Simulation summary

According to r2SCAN+rVV10, HgNa2K2As2 (R-3m) has an E_form of -0.5 eV/atom.
According to r2SCAN, AgTiB (R3m) has an unscreened Drude plasma energy of 2.02 eV, a smallest principal Drude plasma energy ħω_p of 1.29 eV, an energy of the lowest-lying plasmon of 10.19 eV, a plasmonic quality factor −ε_1/ε_2 at 633 nm of 0.57, a fraction of incident sunlight absorbed by an opaque specimen of 39 % and a T_lum (film thickness 10 nm) of 35 %.